Ga-Zn-O in the amorphous phase (Ga:Zn at. ratio 1:1), O atom (bonded to 3 Ga; 2.80 Å from the defect) at an O vacancy holding one H (charge -1; as H on metal; the missing O was bonded to 1 Ga and 3 Zn; nearest metals Ga at 1.8 Å, Zn at 2.6 Å, Zn at 2.6 Å, Zn at 2.7 Å and Ga at 2.8 Å) by LAK on r2SCAN geometries (remark: such values missed their lab check; a learned potential made the glass; metals trap two of the electrons; includes a lasting rearrangement of the glass) → C_Q (e²qQ/h) of ¹⁷O 5.41 MHz
amorphous In-Ga-Zn oxide (In:Ga:Zn = 5:1:6), O atom (bonded to 4 In; 2.99 Å from the defect) at an O vacancy (charge +2; the missing O was bonded to 2 In and 2 Zn; nearest metals Zn at 2.1 Å, In at 2.2 Å, In at 2.6 Å, Zn at 2.8 Å and Zn at 3.1 Å) by LAK on r2SCAN geometries (remark: such values missed their lab check; a learned potential made the glass) → C_Q (e²qQ/h) of ¹⁷O -3.07 MHz
amorphous-phase In2O3, O atom (bonded to 3 In; 2.95 Å from the defect) at two interstitial H from a split H2 (charge 0; as one H on metal and a hydroxyl; the metals nearest to either H are In at 1.7 Å, In at 2.7 Å, In at 2.8 Å, In at 2.9 Å and In at 3.2 Å) by LAK on r2SCAN geometries (remark: such values missed their lab check; a learned potential made the glass; includes a lasting rearrangement of the glass) → C_Q (e²qQ/h) of ¹⁷O 4.23 MHz
amorphous In-Zn oxide (In:Zn = 5:1), O atom (bonded to 4 In; 2.88 Å from the defect) at an O vacancy holding two H (charge 0; as two H on metals; the missing O was bonded to 3 In; nearest metals In at 2.0 Å, In at 2.1 Å, In at 2.2 Å, In at 3.3 Å and Zn at 3.3 Å) by r2SCAN meta-GGA (remark: such values missed their lab check; a learned potential made the glass) → C_Q (e²qQ/h) of ¹⁷O -3.25 MHz, quadrupolar asymmetry 0.57